formula	space group	case	theory	remark	result
NbAl3	I4/mmm	D022 structure, in tension along [111], other stresses relaxed	r2SCAN meta-GGA	not checked against measurements; approximate; only a few wavevectors were tested	true stress at the first instability (by a soft phonon) 22.7 GPa; engineering tensile strain at the first instability 14.3 %
hydroxylated anatase-phase TiO₂ (001), terminal OH site density 4.7 per nm²	-	reaction (O)2Ti(OiPr)2* + H2O → (O)2Ti(OH)(OiPr)* + iPrOH (co-reactant's ligand exchange; following O-H* + Ti(OiPr)4 → O-Ti(OiPr)3* + iPrOH and then O-H* + O-Ti(OiPr)3* → (O)2Ti(OiPr)2* + iPrOH; the grafted Ti is bonded to two O of the surface), 1.28 nm² cell	r2SCAN+rVV10	not checked against measurements	adsorption energy before reaction (negative if bound) -0.71 eV; reaction energy (from the separated reactants to the separated products) 0.30 eV; reaction energy (from the separated reactants to the adsorbed products, before desorption) -0.49 eV; desorption energy of the gaseous product 0.79 eV
amorphous In-Ga-Zn-O (In:Ga:Zn = 3:2:1)	-	Ga atom (bonded to 4 O; 3.30 Å from the defect) at an O vacancy holding two H (charge 0; as two H on metals; the missing O was bonded to 2 In, 1 Ga and 1 Zn; nearest metals Zn at 1.7 Å, Ga at 2.0 Å, In at 2.8 Å, In at 2.8 Å and In at 3.2 Å)	HSE06 on r2SCAN geometries	such values missed their lab check; a learned potential made the glass; includes a lasting rearrangement of the glass; the sign means little, as η is near 1	quadrupole coupling C_Q of ⁷¹Ga 17.4 MHz
cubic Ni	Fm3̄m, #225	close-packed A-step edge (square microfacet) on the (111) face, unreconstructed, one layer high	LDA on rescaled PBEsol geometries	the same calculation in r2SCAN+rVV10 missed its lab check; not resolved from 1	ratio of step energies (this one's per length to that of the B step (close-packed, with a triangular microfacet)) 1.05
oxidation of SiH₃-H at its Si-H bond by H₂O₂ with F⁻ ions in aqueous solution	-	3 further explicit waters, etchant at 1 mol/L, its parts already together, multistep oxidation	ωB97M-V/C-PCM//B3LYP-D4	this method missed its lab check; the change with temperature is unreliable	log10 of the Eyring rate per bond in s⁻¹ (80 °C, 1 mol/L of preassociated etchant) -5.7
hafnon (HfSiO₄)	-	point defect Co_Hf, charge -1, spin 2, about C2v symmetry, nucleus: O with 1 Si at 1.62 Å, 1 Hf at 2.10 Å and 1 Co at 2.12 Å, 2.12 Å from the atom with the most spin, mean of 2 alike	HSE06 hybrid DFT	-	isotropic ¹⁷O hyperfine coupling a -13.1 MHz; axial ¹⁷O hyperfine coupling b (A∥ = a + 2b) -5.90 MHz; quadrupole coupling eQVzz/h of ¹⁷O 3.59 MHz; field-gradient asymmetry η 0.30; net spin on the atom (in its Voronoi cell) 0.123 electrons; net s spin on the atom (in its PAW sphere) 0.007 electrons
beta-Ga₂O₃	-	(Be_Ga + Liᵢ) complex, charge 0, on the Ga site with 4 O at 1.84 to 1.87 Å, atom: Be with 3 O at 1.55 to 1.59 Å and 1 Li at 2.27 Å, part of the defect	r2SCAN ΔSCF	such values missed their lab check, which had only other elements	core-level Be 1s binding-energy shift (relative to Be on Ga's site at charge -1) 0.49 eV
a shorted capacitor of tetragonal (P4mm) BaTiO3 (001) between Pt(001) electrodes	-	25 cation planes thick, ending in BaO, fcc Pt strained to fit the film, abrupt single-domain model	r2SCAN+rVV10	the same calculation in HSE06 missed its lab check	electron barrier (interface that the polarization points away from) 0.60 eV; electron barrier (interface that the polarization points toward) 1.07 eV; hole barrier (interface that the polarization points away from) 1.64 eV; hole barrier (interface that the polarization points toward) 1.16 eV
a-InGaZnO₄ with 6.9 surface OH sites per nm²	-	band of the Ga-O stretch of O bonded to Ga and Si (mixed with the antisymmetric Si-Cl stretch of Cl bonded to Si; Si-Cl stretch of Cl bonded to Si; one mode per cell) at the reacting site after the step O-H* + Si2Cl6 → O-Si(SiCl3)Cl2* + HCl (SiCl3 = trichlorosilyl), 1.2 nm² cell	rev-vdW-DF2	one small patch, and a learned potential made the glass; the product may have lower forms	mean length of the stretching bonds 1.830 Å
amorphous Ga-Zn oxide (Ga:Zn = 1:1)	-	O atom (neighbours Ga at 1.81 Å (which has 4 O), Ga at 1.92 Å (5 O), Zn at 1.94 Å (4 O)), defect-free, quenched sample 3, 1 eV broadening, energy scale calibrated to ZnO's measured peak	LAK with a full core hole on r2SCAN geometries	not checked against measurements; a learned potential made the glass	peak cross-section of the O K-edge absorption (1st of 3 peaks) 1.19 Mb; peak cross-section of the O K-edge absorption (2nd of 3 peaks) 0.84 Mb; peak cross-section of the O K-edge absorption (3rd of 3 peaks) 0.79 Mb
MoO₂Br₂* dissociation to MoOBr₂* + O* on H/Mo(321) with 10.8 H atoms/nm²	-	1.11 nm² cell	harmonic transition-state theory on r2SCAN+rVV10//rev-vdW-DF2	the same calculation in rev-vdW-DF2 missed its lab check on clean surfaces' barriers; may be too fast, as any rise to the separated fragments isn't counted; further bonds break past the saddle	log10 of the reaction probability per collision from the gas (300 °C, if the layer doesn't block it) 0.0
CHC(CF₃)O(ads) on Ir(100)	-	-	rev-vdW-DF2	-	shortest bond from adsorbate C to surface Ir 2.02 Å; shortest bond from adsorbate O to surface Ir 2.10 Å; C-H bond length within the adsorbate 1.09 Å; longest C-C bond length within the adsorbate 1.53 Å; C-O bond length within the adsorbate 1.38 Å; longest C-F bond length within the adsorbate 1.36 Å
amorphous In-Ga-Zn-O (In:Ga:Zn = 2:3:1)	-	In atom (neighbours O at 2.12, 2.15, 2.17, 2.21 and 2.38 Å; H at 2.08 Å; nearest metal Ga at 2.92 Å; 2.08 Å from the defect) at an O vacancy with one H 3.3 Å away (charge 0; as H on metal; the missing O was bonded to 2 In, 1 Ga and 1 Zn; the metals nearest to the vacant site are In at 1.9 Å, In at 2.0 Å, In at 2.6 Å, In at 2.8 Å and Ga at 3.4 Å)	LAK on r2SCAN geometries	not checked against measurements; a learned potential made the glass; the isotropic part lacks core polarization; this form is never the stable one in HSE06	isotropic ¹¹⁵In hyperfine coupling 27.5 MHz; principal ¹¹⁵In hyperfine value (smallest in size) 26.7 MHz; principal ¹¹⁵In hyperfine value (middle in size) 26.9 MHz; principal ¹¹⁵In hyperfine value (largest in size) 28.9 MHz
α-Al₂O₃	-	(C_O + Mg_Al) complex, charge -1, spin 1, about C1 symmetry, nucleus: Al with 5 O at 1.87 to 2.01 Å and 1 C at 1.90 Å, 1.9 Å from the atom with the most spin	PBEsol on HSE06 geometries	the isotropic part lacks core polarization	isotropic ²⁷Al hyperfine coupling a -24.7 MHz; axial ²⁷Al hyperfine coupling b (A∥ = a + 2b) 1.37 MHz
amorphous In-Ga-Zn-O (In:Ga:Zn = 2:1:2)	-	H atom (of a hydroxyl; nearest O at 0.970 and 2.46 Å; its O has Zn at 2.07 Å (which has 4 O), In at 2.27 Å (6 O), In at 2.37 Å (6 O)) at interstitial H (charge +1; as a hydroxyl; nearest metals Zn at 2.4 Å, In at 2.7 Å, In at 2.7 Å, In at 2.8 Å and Zn at 2.9 Å)	LAK on r2SCAN geometries	such values missed their lab check, which had only other elements; a learned potential made the glass	quadrupole coupling C_Q of ²H 0.294 MHz; field-gradient asymmetry η 0.02
a-Ta₃N₅	-	reaction Ta-N + HCl → Ta-Cl + H-N of one molecule with one Ta-N bond, at one 1.89 Å bond picked for a low transition state, with the attacked Ta bonded to 5 N, and the leaving N to 3 Ta at angles of 93° and 172° to the bond	r2SCAN+rVV10	a learned potential made the glass; the molecule splits at another bond first; the attacked bond doesn't fully break	theoretical gap of the cell at Γ (in the product) 1.67 eV